Simulation summary

Mo diffusion along the (21-31) twin boundary in hcp Ru by RPBE (remark: the same calculation in r2SCAN missed its lab check) → segregation energy referenced to the solute's lowest-energy site in bulk Ru (negative values favor segregation) -0.27 eV